Simulation summary

r²SCAN+rVV10 predicts that NiCr2Se2S2 (C2/m) has a volume of 17.2 Å³/atom.
r²SCAN+rVV10 predicts that La2H5 (R-3m) has a net moment of 0.00 μB/atom.
r2SCAN meta-GGA gives orthorhombic MgGeN2 (Pna21) a mean electron mass of 0.27 m_e.
r²SCAN, of the electrons alone, at long wavelengths predicts that Th2Te4O11Cl2 (P-1) has a birefringence of 0.201 and a refractive index of 2.019.
r²SCAN+rVV10 predicts that Sc2S3 (I4_1/amd) (spin-restricted) has a density of 2.94 g/cm³ and a cohesive energy of 5.64 eV/atom. In the lab, Sc2S3 (Fddd) shows a density of 2.91 g/cm³ and a cohesive energy of 5.71 eV per atom (heats of formation).
r²SCAN+rVV10 predicts that wurtzite MgTe (P63mc) has a lowest optical vibration at Γ of 40 cm⁻¹, a highest vibration at Γ, with the longitudinal shift of 291 cm⁻¹ and a mean frequency of the polar vibrations of 241 cm⁻¹.
HSE06 hybrid DFT gives BiBr3 (C2/m) a calculated least direct gap of 3.45 eV.
r2SCAN meta-GGA gives tetragonal CdP2 an electronic permittivity of 8.91, a lowest optical vibration at Γ of 40 cm⁻¹ and a highest vibration at Γ, with the longitudinal shift of 468 cm⁻¹. In the lab, CdP2 (tetragonal) shows an electronic permittivity of 7.7 (single crystal, along c, 300 K, infrared reflectivity oscillator fit).
r²SCAN+rVV10 gives CuTe2Cl (P2_1/c) a mean electron mass of 0.72 m_e.
DFT (PBEsol) gives La2ThIn (P4/mmm) a logarithmic mean energy of the phonons that couple of 7.2 meV, a London penetration depth without defects of 74 nm, a coherence length without defects of 21 nm, a spread of the superconducting gap over the Fermi surface of 24 %, a product of λ and the phonons' mean square energy of 93 meV² and a depairing current density without defects of 89 MA/cm².
r²SCAN+rVV10 predicts that 6R-TaS2 (R3m) has a density of 7.01 g/cm³, an energy above competing phases of 12 meV/atom, a cohesive energy of 6.03 eV/atom and a states at Fermi level of 0.54 per eV per atom. When TaS2 (phase not stated) is measured, the density is 6.86 g/cm³ and the cohesive energy is 5.87 eV per atom.
r2SCAN meta-GGA gives CsPd4SiP2 (P4/mmm) a net moment of 0.00 μB/atom.
r²SCAN+rVV10 predicts that ZrSn2SeS5 (P3m1) has a holes' distance to the next band at their edge of 0.00 eV, an electrons' least distance to the next band, among the states near their edge of 0.19 eV and a holes' least distance to the next band, among the states near their edge of 0.00 eV.
r2SCAN meta-GGA gives Mg7Mo5Rh8 (P4/mmm) an energy of formation of -0.33 eV/atom.
r2SCAN meta-GGA predicts that Li2Ge2Te3 (Cm) has a net moment of 0.00 μB/atom.
r2SCAN meta-GGA predicts that LuHfW3Re (R3m) has a density of 16.47 g/cm³, an energy above competing phases of 14 meV/atom, a cohesive energy of 7.18 eV/atom and a states at Fermi level of 0.42 per eV per atom.
phonons alone in PBEsol, at 300 K predicts that Ta2WRu (P4/mmm) has a mean free path of electrons at 300 K of 16.6 nm.
PBEsol, from the optical spectrum predicts that tetragonal BaNi2P4 (wavelength: 633, thickness: 10) has a plasma energy of the free electrons of 3.71 eV.
r2SCAN meta-GGA predicts that titanite-type CaGe2O5 (C2/c) has a net moment of 0.00 μB/atom.
r²SCAN+rVV10 predicts that Tl2MgHfSe4 (C2/c) has a density of 7.52 g/cm³, an energy above competing phases of 7 meV/atom and a cohesive energy of 4.13 eV/atom.
r²SCAN+rVV10 predicts that Rb3Au3Sb2 (R-3m) has a mean electron mass of 0.31 m_e.
DFT (PBE) gives YCuOTe (P4/nmm) a density of 6.50 g/cm³, an energy above competing phases of 44 meV/atom and a cohesive energy of 5.13 eV/atom.
optB88-vdW predicts that Bi2HgTe2Se2 (R-3m) has a calculated least direct gap of 0.21 eV.
r2SCAN meta-GGA predicts that LaCuOS (P4/nmm) has a net moment of 0.00 μB/atom.